Fe₃Ni₃Pt₈In₂ (#42) was studied in r2SCAN+rVV10 (remark: doubtful: it includes the strain energy of another functional's geometry), where its energy of mixing from Fe3Pt4In and Ni3Pt4In in the Pmmm structure equals -48.28 meV/atom.